Computed values

| compound | symmetry | functional | magnetization M [μB/atom] |
|---|---|---|---|
| La1 P1 Pt1 | P63/mmc, #194 | DFT-r2SCAN | 0.0 |
| As1 Ru1 Se1 | P21/c, #14 | r2SCAN+rVV10 | 0.0 |
| O6 Sb1 Sr2 Ta1 | R3, #146 | DFT-r2SCAN | 0.0 |
| As1 C1 Pd9 Tc1 | Pmm2, #25 | DFT-r2SCAN | 0.0 |
| 12R-lead iodide | - | HSE06+D3 | 0.0 |
| aluminum arsenate | Pnma, #62 | DFT-r2SCAN | 0.0 |
| Mg3Rh8In4Sn3 | Cmmm | DFT-r2SCAN | 0.0 |
| SrHgO2 | R-3m | r2SCAN+rVV10 | 0.0 |
| Sr2PtI2 | P-3m1 | rev-vdW-DF2 | 0.0 |
| Bi1 F8 Tl1 | P21, #4 | r2SCAN+rVV10 | 0.0 |
| CsAu2Sn2 | C2/m | DFT-r2SCAN | 0.0 |
| SrLuY3Si4 | Pmmn | DFT-r2SCAN | 0.0 |
| barium tetraborate | P21212, #18 | DFT-r2SCAN | 0.0 |
| ScMo6S8 | P-1 | DFT-r2SCAN | 0.0 |
| Cl3 K2 N3 O6 Pt1 | P21/m, #11 | r2SCAN+rVV10 | 0.0 |
| cubic CaSiO3 perovskite | Pm-3m | DFT-r2SCAN | 0.0 |